DFT results

- Al(CH₃)₂Cl* dissociation to Al(CH₃)₂* and Cl* on the Al/Ni-terminated NiAl(110) surface at a preadsorbed CH₃ coverage of 7.5 nm⁻², surface cell area 0.94 nm²: optB88-vdW//rev-vdW-DF2 (remark: the same calculation in rev-vdW-DF2 missed its lab check on clean surfaces' barriers; the layer has a lower arrangement that the search missed; the barrier may be far too high, as the path may not begin at the reactant's lowest pose; the layer rearranges into a higher form than its reference, and a lower one may exist; it binds differently on the clean surface) transition-state energy relative to that on the clean surface, both referenced to the gas phase 1.13 eV
- elementary step NbF₅* → NbF₄* + F* on the Si termination of NbSi₂(101̄2) at 5.2 nm⁻² I precoverage, surface cell area 1.53 nm²: RPBE//rev-vdW-DF2 (remark: the saddle is mainly another motion than the bond's breaking; it binds differently on the clean surface) transition-state energy relative to that on the clean surface, both referenced to the gas phase -0.30 eV
- MoO₂Br₂* + B* → MoO₂Br* + BBr* on Mo(110) predosed to 23.2 B per nm², surface cell area 1.12 nm²: rev-vdW-DF2 (remark: this method missed its lab check on clean surfaces' barriers) transition-state energy relative to that on the clean surface, both referenced to the gas phase 2.32 eV
- reaction Ir(CH2CHCHCH2)(Cp)* → Ir(Cp)* + CH2CHCHCH2* on Ir(111) precovered with 5.6 NH per nm², surface cell area 1.61 nm²: optB88-vdW//rev-vdW-DF2 (remark: the same calculation in rev-vdW-DF2 missed its lab check on clean surfaces' barriers; the layer has a lower arrangement that the search missed; counts from the reactant's rearranged layer; the top may be too high, as its layer is in a higher form than the reactant's; the search may have missed a lower arrangement of the layer; DFT didn't follow the whole path; it binds differently on the clean surface; the clean surface's value is doubtful) transition-state energy relative to that on the clean surface, both referenced to the gas phase 1.60 eV
- the reaction MoCl5* → MoCl4* + Cl* on Si-terminated Mo3Si(110) precovered with 7.4 Cl per nm², 1.35 nm² cell: rev-vdW-DF2 (remark: this method missed its lab check on clean surfaces' barriers; the layer rearranges into a higher form than its reference, and a lower one may exist; it binds differently on the clean surface) transition-state energy relative to that on the clean surface, both referenced to the gas phase 3.39 eV
- the reaction Ni(iPr-dad)2* → Ni(iPr-dad)* + iPr-dad* on Ni/Si-terminated NiSi(111) precovered with 3.9 CH3 per nm², 1.54 nm² cell, iPr-dad: 1,4-diisopropyl-1,4-diazabutadiene: rev-vdW-DF2 (remark: this method missed its lab check on clean surfaces' barriers; the clean surface's value is doubtful; DFT didn't follow the whole path; it binds differently on the clean surface) transition-state energy relative to that on the clean surface, both referenced to the gas phase 2.43 eV
- the reaction Rh(C2H4)2(acac)* → Rh(C2H4)2* + acac* on Rh(111) precovered with 15.9 Zn per nm², 1.57 nm² cell, acac: acetylacetonate: RPBE//rev-vdW-DF2 (remark: DFT didn't follow the whole path; it binds differently on the clean surface) transition-state energy relative to that on the clean surface, both referenced to the gas phase 1.43 eV
- elementary step Ir(CH₂CHCH)* → CH₂CHCH* + Ir* on an Si-terminated IrSi(011) slab (lattice setting b < a < c) carrying 15.3 preadsorbed Si per nm², surface cell area 1.57 nm²: rev-vdW-DF2 (remark: this method missed its lab check on clean surfaces' barriers; the surface itself rearranges; the layer is metastable; the barrier may be too low, as DFT didn't follow the whole path) transition-state energy relative to that on the clean surface, both referenced to the gas phase -2.05 eV